First-principles data

[r2SCAN meta-GGA] LaFe2Ge2 [I4/mmm, #139]: modulus of elasticity in shear = 46 GPa, Young's modulus = 120 GPa
[r2SCAN meta-GGA] Y2AsO2 [P-3m1, #164]: modulus of elasticity in shear = 31 GPa, Young's modulus = 86 GPa
[r2SCAN meta-GGA] YNi4Si [Cmmm, #65]: modulus of elasticity in shear = 78.7 GPa, Young's modulus = 205 GPa
[r2SCAN meta-GGA] GdVB4 [Cmmm, #65]: modulus of elasticity in shear = 195 GPa, Young's modulus = 446 GPa
[r2SCAN meta-GGA] quaternary Heusler MnFeCoSi: modulus of elasticity in shear = 133 GPa, Young's modulus = 335 GPa
[DFT (PBE)] RbCaF3 [Pm-3m]: modulus of elasticity in shear = 26 GPa, Young's modulus = 66 GPa; vs measured: shear modulus = 27.28 GPa (perovskite, 298 K, Hill average of measured single-crystal constants, ultrasonic pulse)
[r2SCAN+rVV10] Tl2Hg3Se4 [Pbcn, #60]: modulus of elasticity in shear = 10 GPa, Young's modulus = 26 GPa
[r2SCAN meta-GGA] ZrCoB4 [Cmmm, #65]: modulus of elasticity in shear = 184 GPa, Young's modulus = 443 GPa
[r2SCAN+rVV10] Pb2GeSiO6 [R3]: modulus of elasticity in shear = 35 GPa, Young's modulus = 85 GPa
[r2SCAN meta-GGA] TiW2 [I4/mmm, #139]: modulus of elasticity in shear = 63 GPa, Young's modulus = 173 GPa
[r2SCAN meta-GGA] ScGa [Pm-3m, #221]: modulus of elasticity in shear = 36 GPa, Young's modulus = 94 GPa
[r2SCAN meta-GGA] SrAgGe [P-6m2, #187]: modulus of elasticity in shear = 25 GPa, Young's modulus = 63 GPa
[DFT (PBE)] ErWB2 [Pnma, #62]: modulus of elasticity in shear = 127.4 GPa, Young's modulus = 314 GPa
[DFT (PBE)] NbIr [P4/mmm]: modulus of elasticity in shear = 107 GPa, Young's modulus = 282 GPa; vs measured: Young's modulus = 268 GPa (L1_0)
[DFT (PBE)] CrV2N3 [P-62m, #189]: modulus of elasticity in shear = 258.1 GPa, Young's modulus = 618 GPa
[DFT (PBE)] Pd4Ga [I4/m, #87]: modulus of elasticity in shear = 27 GPa, Young's modulus = 77 GPa
[r2SCAN+U] Y3Fe2Al3O12 [Ia-3d]: modulus of elasticity in shear = 95 GPa, Young's modulus = 243 GPa
[r2SCAN meta-GGA] PdAu2Bi3 [Cmcm, #63]: modulus of elasticity in shear = 15 GPa, Young's modulus = 43 GPa
[r2SCAN meta-GGA] Cs2U2O7 [C2/m, #12]: modulus of elasticity in shear = 21 GPa, Young's modulus = 57 GPa
[r2SCAN meta-GGA] LiWOs2 [Fm-3m, #225]: modulus of elasticity in shear = 105 GPa, Young's modulus = 279 GPa
[r2SCAN meta-GGA] BaBe4O5 [Pmn2_1, #31]: modulus of elasticity in shear = 58 GPa, Young's modulus = 148 GPa
[r2SCAN meta-GGA] GdURu6C2 [Fm-3m]: modulus of elasticity in shear = 119 GPa, Young's modulus = 306 GPa
[r2SCAN meta-GGA] Ti3Cr3SiP2 [P-62m, #189]: modulus of elasticity in shear = 106 GPa, Young's modulus = 258 GPa
[r2SCAN meta-GGA] MnAlSi [P4/nmm, #129]: modulus of elasticity in shear = 158 GPa, Young's modulus = 369 GPa
[r2SCAN meta-GGA] Li2Th2CAs2 [R-3m]: modulus of elasticity in shear = 45.1 GPa, Young's modulus = 113 GPa
[r2SCAN meta-GGA] CaAu2ZnSi [P4/nmm, #129]: modulus of elasticity in shear = 23 GPa, Young's modulus = 63 GPa
[r2SCAN meta-GGA] RbNaCrO4 [Cc, #9]: modulus of elasticity in shear = 8 GPa, Young's modulus = 22 GPa
[r2SCAN meta-GGA] Hf(CN2)2 [C2/c, #15]: modulus of elasticity in shear = 17 GPa, Young's modulus = 45 GPa
[r2SCAN meta-GGA] half-Heusler HfPdSn [F-43m]: modulus of elasticity in shear = 65 GPa, Young's modulus = 167 GPa
[r2SCAN+rVV10] Ti3C2O2 [R-3m, #166]: modulus of elasticity in shear = 62 GPa, Young's modulus = 157 GPa
[r2SCAN meta-GGA] ZrCd3 [Pm-3m]: modulus of elasticity in shear = 26.6 GPa, Young's modulus = 72 GPa
[r2SCAN meta-GGA] VNiSi [Pnma]: modulus of elasticity in shear = 98.4 GPa, Young's modulus = 247 GPa